Q: What does rev-vdW-DF2 give for the Ru(0001) surface reaction step AlH3F(s) + RuF4(s) → RuHF4(s) + AlH2F(s), with (s) denoting an adsorbed surface species (remark: this method missed its lab check; only an estimate, as no saddle converged)?
A: The activation energy relative to the separately adsorbed reactants is 1.65 eV.

Q: What does optB88-vdW//rev-vdW-DF2 give for the reaction Mo(PhEt)* + O* → Mo(cyclo[C(CHCH3)CHCHCHCHCH])* + OH* on Mo(110) (PhEt: ethylbenzene) (remark: the same calculation in rev-vdW-DF2 missed its lab check)?
A: The activation energy relative to the separately adsorbed reactants is 1.33 eV.